According to hybrid DFT (HSE06), cubic RhCs₃H₆ (space group Fm3̄m) has a volume of 19 Å^3/atom.
According to PET-OMat-S (machine-learned potential), MnPt5Co6 (space group Cmmm) has a bulk modulus B_0 of 175 GPa.
At the hybrid DFT (HSE06) level, monoclinic Zr₂HfLuN₄ (space group P2/m) shows an enthalpy of formation of -1.8 eV/atom.
According to MS0, tetragonal CdRhSr₂N (space group P4/mmm) has a mean density of states in a window of roughly ±0.2 eV centred on E_F of 0.375 states/eV per atom.
At the DFT (LDA) level, monoclinic Ga₈N₂AsP₃Sb₂ (space group C2) (remark: doubtful: it includes the strain energy of another functional's geometry) shows an enthalpy of formation of -0.3 eV/atom.
According to OFR2, monoclinic MgGeO₃ (space group P2₁/m) has an electron effective mass of 0.37 m₀.
According to MACE-MPA-0+D3(BJ) (machine-learned potential), tetragonal CrCs₄Se₄ (space group I4̄2m) has a volume of 40 Å^3/atom.
According to PET-OMat-S (machine-learned potential), cubic TiMnF₆ (space group Fm3̄m) has a volume of 16 Å^3/atom.
At the DFT (r2SCAN) level, tetragonal InSc₂YN (space group P4/mmm) (+3% biaxial strain in the (100) plane) shows a calculated E_g of 0.0 eV.
According to WC, Ba2AgB2O6 (space group C2/m) has a volume of 14 Å^3/atom.
At the HSE06+D3(BJ) level, monoclinic ScCl₃ (space group P2₁/c) (at 8 GPa) shows a calculated minimum vertical band gap of 4.190 eV and a m_h* (harmonic average over directions) of 0.853 m₀.
According to SevenNet-0 (machine-learned potential), orthorhombic ZrAl₄GeO₁₀ (space group Amm2) has an enthalpy of formation of -2.8 eV/atom.
At the hybrid DFT (HSE06) level, triclinic HgCdGe₂P₃As (space group P1) shows a calculated E_g of 1.0 eV.
According to PBEsol+DMFT, monoclinic Ti₃Te₄ (space group C2/m) (on the lattice of Ga3Te4) has a largest long-lived d-shell local moment in the paramagnetic state of 1.473 Bohr magnetons, a maximum short-time (τ = 0) d-shell moment of 1.940 Bohr magnetons and a quasiparticle mass enhancement factor m*/m_b of 2.347.
According to rMS-RPBEl, trigonal NbZrHf₂S₈ (space group P3m1) has a mean density of states in a window of roughly ±0.4 eV centred on E_F of 0.218 states/eV per atom.
At the SevenNet-l3i5 (machine-learned potential) level, monoclinic Bi₂NbTaP₂ (space group Pm) (remark: doubtful: it relaxed to a cell whose proportions differ from the given one's by over 8%) shows an enthalpy of formation of -0.2 eV/atom.